{"compound": "Li2ZnGeO4", "space_group": "Pmn21", "system": "(010) surface, 11.0 Å film", "method": "DFT-PBEsol", "E_vac − E_CBM [eV]": 2.93}
{"compound": "ZrTi₂Sn₂Se₁₀", "system": "atomically thin sheet", "method": "HSE03", "E_vac − E_CBM [eV]": 5.28}